First-principles data

formula & system & functional & remark & result \\
\hline
Si(CH$_3$)$_3$–OSiH$_3$ + H$_2$SO$_4$ (aqueous Si–O cleavage, low-k organosilicate cluster model) & microsolvated by 3 additional H2O, c(preassociated etchant) = 1 mol/L, direct path without an adduct & r²SCAN-D4/SMD//B3LYP-D4 & this method missed its lab check & Gibbs energy of the reactant complex relative to the separated reactants (25 °C) 23.5 kJ/mol; Gibbs energy of the transition state relative to the separated reactants (Si-O forms, Si-O breaks and 2 H transfers, 25 °C) 100.4 kJ/mol; Gibbs energy of the product complex relative to the separated reactants (25 °C) 26.3 kJ/mol \\
reaction of HBr with Ga(OH)$_2$(H$_2$O)–NHGa(OH)$_2$(H$_2$O) (model compound for GaN) that cleaves the Ga–N linkage in aqueous solution & 1 M pre-complexed etchant, +3 explicit H2O, new metal-ligand bond forms first & PBE0-D3(BJ)/SMD//B3LYP-D4 & this method missed its lab check; includes the metal's uptake of water; the metal may hold too few waters; forms with a further bridge, which can be much lower, were left out & Gibbs energy of the reactant complex relative to the separated reactants (25 °C) -35.4 kJ/mol; Gibbs energy of the first transition state relative to the separated reactants (Ga-Br forms, 25 °C) -18.0 kJ/mol; Gibbs energy of the intermediate relative to the separated reactants (with the bond whole and a new group other than water on the metal, 25 °C) -53.6 kJ/mol; Gibbs energy of the second transition state relative to the separated reactants (Ga-N breaks, 25 °C) 10.1 kJ/mol; Gibbs energy of the product complex relative to the separated reactants (25 °C) -66.2 kJ/mol \\
cleavage by OH⁻ in water of the Si–N bond of a corner SiH-NH unit in the silicon nitride cage cluster Si$_4$(NH)$_6$ with its remaining corners capped by H & 3 additional explicit water molecules, 1 M etchant, associative mechanism & ωB97M-V/SMD//B3LYP-D4 & this method missed its lab check & Gibbs energy of the reactant complex relative to the separated reactants (25 °C) 27.4 kJ/mol; Gibbs energy of the first transition state relative to the separated reactants (Si-O forms, 25 °C) 45.1 kJ/mol; Gibbs energy of the intermediate relative to the separated reactants (adduct, 25 °C) 18.0 kJ/mol; Gibbs energy of the second transition state relative to the separated reactants (Si-N breaks and H transfer, 25 °C) 31.2 kJ/mol; Gibbs energy of the product complex relative to the separated reactants (25 °C) -95.1 kJ/mol \\
Ge-H cleavage reaction between F⁻(aq) and the GeH(SiH$_3$)(OH)-H cluster model of SiGe & 3 additional explicit water molecules, 1 M etchant, associative mechanism & LC-ωPBE-D3(BJ)/SMD//B3LYP-D4 & this method missed its lab check & Gibbs energy of the reactant complex relative to the separated reactants (25 °C) 29.0 kJ/mol; Gibbs energy of the first intermediate relative to the separated reactants (adduct, 25 °C) 50.3 kJ/mol; Gibbs energy of the second intermediate relative to the separated reactants (with the bond broken and a new group on the center, 25 °C) 150.3 kJ/mol; Gibbs energy of the third transition state relative to the separated reactants (H transfer, 25 °C) 151.0 kJ/mol; Gibbs energy of the product complex relative to the separated reactants (25 °C) 37.1 kJ/mol \\
H$_3$PO$_4$ attack on Ge(GeH$_3$)$_3$–OH (molecular model of germanium) in water with cleavage of the Ge–O bond & 3 additional explicit water molecules, 1 M etchant, associative mechanism & r²SCAN-D4/SMD//B3LYP-D4 & this method missed its lab check & Gibbs energy of the reactant complex relative to the separated reactants (25 °C) 9.7 kJ/mol; Gibbs energy of the intermediate relative to the separated reactants (adduct, 25 °C) 31.4 kJ/mol; Gibbs energy of the second transition state relative to the separated reactants (Ge-O breaks, 25 °C) 39.4 kJ/mol; Gibbs energy of the product complex relative to the separated reactants (25 °C) -6.4 kJ/mol \\
Si(CH$_3$)$_2$(OH)–OSi(OH)$_3$ + H$_3$O⁺(aq) (Si–O acid hydrolysis, low-k OSG cluster model) & 3 additional explicit water molecules, 1 M etchant, associative mechanism & ωB97M-V/SMD//B3LYP-D4 & this method missed its lab check; probably too high, as the hydronium must stay beside the bond & Gibbs energy of the reactant complex relative to the separated reactants (25 °C) 22.8 kJ/mol; Gibbs energy of the intermediate relative to the separated reactants (adduct, 25 °C) 86.3 kJ/mol; Gibbs energy of the second transition state relative to the separated reactants (Si-O breaks, 25 °C) 95.1 kJ/mol; Gibbs energy of the product complex relative to the separated reactants (25 °C) 52.5 kJ/mol \\
reaction of HF with InCl$_2$(H$_2$O)–AsH$_2$ (model compound for InAs) that cleaves the In–As linkage in aqueous solution & 3 extra explicit H2O, [etchant] = 1 M, incoming ligand coordinates to the metal first & r²SCAN-D4/SMD//B3LYP-D4 & this method missed its lab check; includes the metal's uptake of water; the metal may hold too few waters & Gibbs energy of the reactant complex relative to the separated reactants (25 °C) 10.2 kJ/mol; Gibbs energy of the first transition state relative to the separated reactants (In-F forms and H transfer, 25 °C) 21.0 kJ/mol; Gibbs energy of the first intermediate relative to the separated reactants (with the bond whole and a new group other than water on the metal, 25 °C) 7.9 kJ/mol; Gibbs energy of the second transition state relative to the separated reactants (H transfer, 25 °C) 55.7 kJ/mol; Gibbs energy of the second intermediate relative to the separated reactants (with the bond whole and a new group other than water on the metal, 25 °C) 15.6 kJ/mol; Gibbs energy of the product complex relative to the separated reactants (25 °C) 24.0 kJ/mol \\
aqueous cleavage of the Si-Si bond of SiH(OH)-SiH2 in the ring SiH(OH)(SiH2)3 (a cluster model of amorphous silicon) by HF2⁻ & 3 additional explicit water molecules, 1 M etchant, associative mechanism & PBE0-D3(BJ)/SMD//B3LYP-D4 & this method missed its lab check & Gibbs energy of the reactant complex relative to the separated reactants (25 °C) 20.9 kJ/mol; Gibbs energy of the first transition state relative to the separated reactants (Si-F forms, 25 °C) 50.3 kJ/mol; Gibbs energy of the first intermediate relative to the separated reactants (adduct, 25 °C) 26.1 kJ/mol; Gibbs energy of the second transition state relative to the separated reactants (Si-Si breaks, 25 °C) 30.8 kJ/mol; Gibbs energy of the second intermediate relative to the separated reactants (with the bond broken and a new group on the center, 25 °C) 0.4 kJ/mol; Gibbs energy of the third transition state relative to the separated reactants (2 H transfers, 25 °C) 6.9 kJ/mol \\
the aqueous cleavage of the Si-O bond of Si(CH3)2F-OSiH3 (a cluster model of a low-k organosilicate) by water & 3 further explicit waters, in pure water, associative path & r²SCAN-D4/SMD//B3LYP-D4 & this method missed its lab check & Gibbs energy of the reactant complex relative to the separated reactants (25 °C) 24.0 kJ/mol; Gibbs energy of the first transition state relative to the separated reactants (Si-O forms and 2 H transfers, 25 °C) 94.6 kJ/mol; Gibbs energy of the intermediate relative to the separated reactants (adduct, 25 °C) 87.0 kJ/mol; Gibbs energy of the product complex relative to the separated reactants (25 °C) 24.6 kJ/mol \\
the aqueous cleavage of the Si-O bond of Si(OH)2F-OSi(OH)3 (a cluster model of SiO2) by HF with HCl & 3 further explicit waters, etchant at 1 mol/L, its parts already together, associative path & PBE0-D3(BJ)/SMD//B3LYP-D4 & this method missed its lab check & Gibbs energy of the reactant complex relative to the separated reactants (25 °C) 6.2 kJ/mol; Gibbs energy of the first transition state relative to the separated reactants (Si-F forms and H transfer, 25 °C) 37.5 kJ/mol; Gibbs energy of the first intermediate relative to the separated reactants (adduct, 25 °C) 25.5 kJ/mol; Gibbs energy of the second intermediate relative to the separated reactants (adduct, 25 °C) 23.8 kJ/mol; Gibbs energy of the third transition state relative to the separated reactants (Si-O breaks, 25 °C) 33.9 kJ/mol; Gibbs energy of the product complex relative to the separated reactants (25 °C) 2.4 kJ/mol \\
the aqueous cleavage of the Si-H bond of Si(SiH3)3-H (a cluster model of silicon) by H2F3⁻ & 3 further explicit waters, etchant at 1 mol/L, associative path & PBE0-D3(BJ)/SMD//B3LYP-D4 & this method missed its lab check & Gibbs energy of the reactant complex relative to the separated reactants (25 °C) 33.1 kJ/mol; Gibbs energy of the first transition state relative to the separated reactants (Si-F forms and 3 H transfers, 25 °C) 81.5 kJ/mol; Gibbs energy of the intermediate relative to the separated reactants (adduct, 25 °C) 71.9 kJ/mol; Gibbs energy of the second transition state relative to the separated reactants (Si-H breaks and H transfer, 25 °C) 81.4 kJ/mol; Gibbs energy of the product complex relative to the separated reactants (25 °C) -2.8 kJ/mol \\
cleavage of the Si–H bond in the Si(SiH$_3$)(SnH$_3$)(OH)–H cluster model of SiGeSn by HF$_2$⁻ in aqueous solution & microsolvated by 3 additional H2O, c(etchant) = 1 mol/L, direct path without an adduct & PBE0-D3(BJ)/SMD//B3LYP-D4 & this method missed its lab check & Gibbs energy of the reactant complex relative to the separated reactants (25 °C) 17.5 kJ/mol; Gibbs energy of the transition state relative to the separated reactants (Si-F forms, Si-H breaks and 3 H transfers, 25 °C) 115.8 kJ/mol; Gibbs energy of the product complex relative to the separated reactants (25 °C) -51.5 kJ/mol \\
OH⁻-induced Si–O scission of Si(NHSiH$_3$)(OSiH$_3$)(OH)-OSiH$_3$ (SiON cluster model) in water & 3 additional explicit water molecules, 1 M etchant, associative mechanism & ωB97M-V/C-PCM//B3LYP-D4 & this method missed its lab check & Gibbs energy of the reactant complex relative to the separated reactants (25 °C) -10.1 kJ/mol; Gibbs energy of the first transition state relative to the separated reactants (Si-O forms and H transfer, 25 °C) 33.6 kJ/mol; Gibbs energy of the intermediate relative to the separated reactants (adduct, 25 °C) -4.6 kJ/mol; Gibbs energy of the second transition state relative to the separated reactants (Si-O breaks, 25 °C) 22.6 kJ/mol; Gibbs energy of the product complex relative to the separated reactants (25 °C) -12.7 kJ/mol \\
aqueous-phase hydrolysis of the Ga-N linkage by H$_3$O⁺ in the Ga(OH)$_2$(H$_2$O)-NHGa(OH)$_2$(H$_2$O) cluster representing GaN & extra explicit H2O: 3, etchant: 1 mol/L, reaction type: hydrolysis & PBE0-D3(BJ)/SMD//B3LYP-D4 & this method missed its lab check; includes the metal's uptake of water; the metal may hold too few waters; forms with a further bridge, which can be much lower, were left out & Gibbs energy of the reactant complex relative to the separated reactants (25 °C) -24.3 kJ/mol; Gibbs energy of the transition state relative to the separated reactants (Ga-N breaks, 25 °C) 35.9 kJ/mol; Gibbs energy of the product complex relative to the separated reactants (25 °C) -53.8 kJ/mol \\
reaction of HF with Sn(OH)$_3$–OSn(OH)$_3$ (model compound for SnO$_2$) that cleaves the Sn–O linkage in aqueous solution & 2 extra explicit H2O, [etchant] = 1 M, incoming ligand coordinates to the metal first & r²SCAN-D4/SMD//B3LYP-D4 & this method missed its lab check; includes the metal's uptake of water; the metal may hold too few waters; forms with a further bridge, which can be much lower, were left out & Gibbs energy of the reactant complex relative to the separated reactants (25 °C) -46.6 kJ/mol; Gibbs energy of the first transition state relative to the separated reactants (Sn-F forms and H transfer, 25 °C) -43.2 kJ/mol; Gibbs energy of the intermediate relative to the separated reactants (with the bond whole and a new group other than water on the metal, 25 °C) -107.5 kJ/mol; Gibbs energy of the second transition state relative to the separated reactants (Sn-O breaks, 25 °C) -64.6 kJ/mol; Gibbs energy of the product complex relative to the separated reactants (25 °C) -68.0 kJ/mol \\
reaction of H$_3$PO$_4$ with WO$_2$(OH)–OWO$_2$OH (model compound for WO$_3$) that cleaves the W–O linkage in aqueous solution & 3 extra explicit H2O, [etchant] = 1 M, incoming ligand coordinates to the metal first & r²SCAN-D4/SMD//B3LYP-D4 & this method missed its lab check; includes the metal's uptake of water; the metal may hold too few waters; forms with a further bridge, which can be much lower, were left out & Gibbs energy of the reactant complex relative to the separated reactants (25 °C) -36.4 kJ/mol; Gibbs energy of the first transition state relative to the separated reactants (W-O forms, 25 °C) -30.9 kJ/mol; Gibbs energy of the first intermediate relative to the separated reactants (with the bond whole and a new group other than water on the metal, 25 °C) -41.3 kJ/mol; Gibbs energy of the second transition state relative to the separated reactants (W-O forms, 25 °C) -24.2 kJ/mol; Gibbs energy of the second intermediate relative to the separated reactants (with the bond whole and a new group other than water on the metal, 25 °C) -33.0 kJ/mol; Gibbs energy of the product complex relative to the separated reactants (25 °C) -6.9 kJ/mol \\